Computed values

crystal  functional  remark  log10 k_∞ (s⁻¹), upper bound, 200 °C  log10 k_∞ (s⁻¹), upper bound, 300 °C  log10 k_∞ (s⁻¹), upper bound, 400 °C
gas-phase reaction AuMe3(OH2) → AuMe3 + H2O  a collision-limit estimate on ωB97M-V//PBE0-D3(BJ)  not checked against measurements  10.0  11.2  12.0